Simulation summary

[rev-vdW-DF2] atomic Cl adsorbed on RhSi(011) (MnP-type, indexed with b < a < c, Si termination) pre-dosed to 20.2 Rh per nm², supercell area of 1.58 nm²: shortest Cl–Rh bond length between adsorbate and surface = 2.42 angstrom